Crystal & Case & Method & Remark & HOMO energy relative to the vacuum level on the atom's side [eV] & Absolute LUMO level on the vacuum scale, atom side [eV] \\
\hline
one Mn atom on free-standing monolayer 1T-SnS2 with one S vacancy in the upper face & where it lands from above, in a periodic sheet of 47 atoms & r2SCAN+rVV10 & - & -5.53 & -4.84 \\
Ag single atom + V_Se(top) + V_Se(bottom), same column, in free-standing 1H-MoSe₂ monolayer & adatom at its adsorption site, supercell with 79 sheet atoms & r2SCAN+rVV10 & - & -4.76 & -4.16 \\
Au adatom on free-standing 1H-MoS₂ monolayer with a MoS_6 vacancy, one Mo removed with all six nearest S & adatom at its adsorption site, supercell with 74 sheet atoms & HSE06+rVV10 on r2SCAN+rVV10 geometries & - & -5.98 & -5.51 \\
one Mo atom on substrate-free monolayer 1H-MoTe₂ with an isolated O_Te point defect in the top Te sublayer & where the adatom comes to rest from above, 2D periodic sheet model with 63 atoms & HSE06+rVV10 on r2SCAN+rVV10 geometries & - & -4.60 & -3.68 \\
single Bi adatom on a free-standing pristine GaSe monolayer & adatom at its adsorption site, supercell with 64 sheet atoms & HSE06+rVV10 on r2SCAN+rVV10 geometries & - & -5.48 & -3.46 \\
single Re atom on freestanding pristine monolayer 1H-MoSe₂ & adatom at its adsorption site, supercell with 81 sheet atoms & HSE06+rVV10 on r2SCAN+rVV10 geometries & - & -5.13 & -3.96 \\
single Ga adatom on a free-standing pristine GaS monolayer & adatom at its adsorption site, supercell with 64 sheet atoms & r2SCAN+rVV10 & - & -3.89 & -3.51 \\
single Sb atom on freestanding 1T-PtSe₂ monolayer with two Se vacancies at nearest sites on opposite faces & adatom at its adsorption site, supercell with 46 sheet atoms & r2SCAN+rVV10 & - & -5.61 & -5.32 \\
one Ca atom on free-standing monolayer 1H-MoS2 with two neighbouring empty S columns & where it lands, in a periodic sheet of 77 atoms & HSE06+rVV10 on r2SCAN+rVV10 geometries & - & -5.21 & -4.13 \\
one Li atom adsorbed on 4% biaxially tensile-strained free-standing pristine monolayer 1H-MoS₂ & adatom at its adsorption site, supercell with 81 sheet atoms & r2SCAN+rVV10 & the spin state depends on the k-mesh & -4.68 & -4.57 \\
single Na atom on freestanding 1T-PtSe₂ monolayer with one Se vacancy in the top Se layer & where the adatom comes to rest from above, 2D periodic sheet model with 47 atoms & HSE06+rVV10 on r2SCAN+rVV10 geometries & - & -5.00 & -4.22 \\
one Mo atom on free-standing monolayer 1H-MoS2 with Nb in place of one Mo & adatom at its adsorption site, supercell with 81 sheet atoms & HSE06+rVV10 on r2SCAN+rVV10 geometries & - & -5.45 & -3.83 \\
one Zn atom on free-standing pristine monolayer 1H-MoSe2 & where it lands, in a periodic sheet of 81 atoms & HSE06+rVV10 on r2SCAN+rVV10 geometries & - & -5.77 & -3.87 \\
single Y adatom on a free-standing pristine hexagonal SiO₂ bilayer & adatom at its adsorption site, supercell with 84 sheet atoms & r2SCAN+rVV10 & - & -2.48 & -2.39 \\
free-standing h-BN monolayer with one B vacancy and one Ti adatom, at 4% biaxial tensile strain & adatom at its adsorption site, supercell with 71 sheet atoms & HSE06+rVV10 on r2SCAN+rVV10 geometries & - & -4.66 & -1.62 \\
one Fe atom on free-standing monolayer 1H-WSe2 with two neighbouring empty Se columns & where it lands, in a periodic sheet of 77 atoms & r2SCAN+rVV10 & - & -4.96 & -4.49 \\
free-standing monolayer h-BN with a four-atom hole (one N and its three neighbours) whose 6 rim atoms are O-substituted, plus one adsorbed Cu atom & adatom at its adsorption site, supercell with 68 sheet atoms & HSE06+rVV10 on r2SCAN+rVV10 geometries & - & -3.54 & -1.85 \\
one Mo atom on free-standing monolayer 1H-MoSe2 with one Mo vacancy & adatom at its adsorption site, supercell with 80 sheet atoms & r2SCAN+rVV10 & - & -5.00 & -4.44 \\
single Ga atom on freestanding pristine monolayer 1H-WSe₂ & adatom at its adsorption site, supercell with 81 sheet atoms & HSE06+rVV10 on r2SCAN+rVV10 geometries & the spin state depends on the k-mesh & -3.54 & -3.26 \\
single Mo atom on freestanding 1T-HfS₂ monolayer with two S vacancies at nearest sites on opposite faces & adatom at its adsorption site, supercell with 46 sheet atoms & r2SCAN+rVV10 & - & -5.17 & -4.85 \\
single Ru atom on freestanding h-BN monolayer with a 21.8° tilt grain boundary of pentagon-heptagon (5-7) pairs containing N-N bonds & where the adatom comes to rest from above, 2D periodic sheet model with 96 atoms & r2SCAN+rVV10 & the cell has a second, opposite boundary & -4.19 & -2.84 \\
one Re atom on a perfect, vacancy-free 1T-ZrS₂ ML sheet (freestanding) & adatom at its adsorption site, supercell with 48 sheet atoms & r2SCAN+rVV10 & - & -5.49 & -5.21 \\
Hf adatom on freestanding h-BN monolayer with a one-ring, six-atom pore, 6 rim atoms each bonded to one H & adatom at its adsorption site, supercell with 72 sheet atoms & HSE06+rVV10 on r2SCAN+rVV10 geometries & - & -4.08 & -2.25 \\
one Li atom on free-standing monolayer h-BN with a Stone-Wales defect & where it lands from above, in a periodic sheet of 72 atoms & HSE06+rVV10 on r2SCAN+rVV10 geometries & the atom heals the defect & -3.09 & -1.75 \\